Within r2SCAN with semicore states, an O atom (bonded to 2 Ga and 1 Zn at 1.81 to 1.99 Å) in amorphous gallium-zinc oxide (5:1 Ga:Zn) (defect-free, quenched sample 6) (remark: such values missed their lab check; a learned potential made the glass; the sign means little, as η is near 1) is found to have a ¹⁷O C_Q of -4.74 MHz.
Within LAK on r2SCAN geometries, an O atom (bonded to 2 In and 2 Zn at 1.92 to 2.16 Å) in amorphous In-Ga-Zn oxide (In:Ga:Zn = 5:1:6) (defect-free, quenched sample 7) (remark: such values missed their lab check; a learned potential made the glass) is found to have a ¹⁷O C_Q of 2.30 MHz.